Simulation summary

Compound; Theory; Remark; Energy of substitutional V relative to the lowest-energy V configuration there [eV]; Energy of the V–vacancy complex on Ru sites above the most stable V configuration there [eV]
V diffusion in bulk hcp Ru; RPBE; the same calculation in r2SCAN missed its lab check; 0.00; 2.64